{"formula": "Cu₂F₆Fe", "sg": "P1̄", "xc": "r²SCAN+U", "formation enthalpy [eV/atom]": -2.1}
{"formula": "As₄CrV₃Zr₄", "sg": "P4/mmm", "xc": "r²SCAN", "formation enthalpy [eV/atom]": -0.9}